DFT results

Compound & Case & Functional & Remark & Lower bound on the imaginary frequency of the transition state [1/cm] \\
\hline
clean bixbyite-type Y2O3(111) & etch step *Y + *OH + HBr(g) → *Y-Br + H2O(g) (HBr turning OH into H2O; once the site has reacted with 1 HBr), 1.94 nm² cell & r2SCAN+rVV10 & so low a frequency is only rough & 146 \\
amorphous Si2N2O surface bearing 1.7 NH2 groups, 3.4 OH groups and 3.4 NH groups per square nanometer & etch step (*NH)(*O)SiF2 + HF(g) + H2O(g) → (*NH)SiF3 + *OH + H2O(g) (HF breaking the Si-O back bond, with H2O as the proton's relay; once the site has reacted with 1 HF), at the Si that starts bonded to F at 1.58, F at 1.60, O at 1.62 and N at 1.68 Å, whose 1.62 Å bond breaks, 1.18 nm² cell & r2SCAN+rVV10 & one patch of a glass that a learned potential made; one site of one small amorphous model; the saddle covers only a later part of the step; the surface is metastable, as it has a lower form; so low a frequency is only rough & 74 \\
(-111) surface of monoclinic HfO2, hydroxylated with 2.3 terminal and 2.3 bridging OH per nm² & reaction O-H* + AlBr3 → O-AlBr2* + HBr (first ligand exchange), 1.31 nm² cell & r2SCAN+rVV10 & other bonds change too; the saddle covers only part of the step; the saddle may be that of another motion; so low a frequency is only rough & 36 \\